{"formula": "CsIn(HPO4)2", "sg": "P-1", "xc": "r2SCAN", "remark": "without LO-TO splitting", "maximum zone-center phonon frequency (no LO-TO splitting) [1/cm]": 3253}
{"formula": "Y₂Be₂GeO₇", "sg": "P4̄2₁m", "xc": "r2SCAN", "remark": "without LO-TO splitting", "maximum zone-center phonon frequency (no LO-TO splitting) [1/cm]": 977}
{"formula": "Na₃As", "sg": "P6₃/mmc", "xc": "r2SCAN", "remark": "without LO-TO splitting", "maximum zone-center phonon frequency (no LO-TO splitting) [1/cm]": 217}
{"formula": "C₅H₆BiCl₄N", "sg": "Cc", "xc": "r2SCAN+rVV10", "remark": "without LO-TO splitting", "maximum zone-center phonon frequency (no LO-TO splitting) [1/cm]": 3373}
{"formula": "FrTl₄Cl₅", "sg": "Immm", "xc": "r2SCAN+rVV10", "remark": "has imaginary modes; without LO-TO splitting", "maximum zone-center phonon frequency (no LO-TO splitting) [1/cm]": 177}
{"formula": "BaMnGaF7", "sg": "C2/c", "xc": "r2SCAN+U", "remark": "without LO-TO splitting", "maximum zone-center phonon frequency (no LO-TO splitting) [1/cm]": 549}
{"formula": "MgMn2F6", "sg": "R-3", "xc": "r2SCAN+U", "remark": "without LO-TO splitting", "maximum zone-center phonon frequency (no LO-TO splitting) [1/cm]": 516}
{"formula": "KYCu₂O₄", "sg": "P4/mmm", "xc": "r2SCAN", "remark": "without LO-TO splitting", "maximum zone-center phonon frequency (no LO-TO splitting) [1/cm]": 580}
{"formula": "C12H8CdN2O4S", "sg": "P-421m", "xc": "r2SCAN+rVV10", "remark": "has imaginary modes; without LO-TO splitting", "maximum zone-center phonon frequency (no LO-TO splitting) [1/cm]": 3216}
{"formula": "RbAu(IO₃)₄", "sg": "C2", "xc": "r2SCAN", "remark": "without LO-TO splitting", "maximum zone-center phonon frequency (no LO-TO splitting) [1/cm]": 822}
{"formula": "TlTmTe₂", "sg": "R3̄m", "xc": "r2SCAN+rVV10", "remark": "without LO-TO splitting", "maximum zone-center phonon frequency (no LO-TO splitting) [1/cm]": 142}
{"formula": "TlUS₃", "sg": "Pm3̄m", "xc": "r2SCAN+rVV10", "remark": "has imaginary modes; without LO-TO splitting", "maximum zone-center phonon frequency (no LO-TO splitting) [1/cm]": 301}
{"formula": "mullite-type YMn₂O₅", "xc": "r2SCAN+U", "remark": "without LO-TO splitting", "maximum zone-center phonon frequency (no LO-TO splitting) [1/cm]": 704}
{"formula": "AuAl₅S₈", "sg": "F4̄3m", "xc": "r2SCAN", "remark": "without LO-TO splitting", "maximum zone-center phonon frequency (no LO-TO splitting) [1/cm]": 477}
{"formula": "Ba₆Y₂Fe₄O₁₅", "sg": "P2/c", "xc": "r2SCAN+U", "remark": "without LO-TO splitting", "maximum zone-center phonon frequency (no LO-TO splitting) [1/cm]": 778}
{"formula": "ZnGaAlSe₄", "sg": "I4̄", "xc": "r2SCAN", "remark": "without LO-TO splitting", "maximum zone-center phonon frequency (no LO-TO splitting) [1/cm]": 363}